Simulation summary

Sc5SiSe2S2 in C2/m | WC (remark: doubtful: it includes the strain energy of another functional's geometry) | energy of mixing from Sc5SiSe4 and Sc5SiS4 in the I4/m structure: 9.358 meV/atom
Sc5SiSeS3 in Cm | AM05 (remark: doubtful: it includes the strain energy of another functional's geometry) | energy of mixing from Sc5SiSe4 and Sc5SiS4 in the I4/m structure: 7.290 meV/atom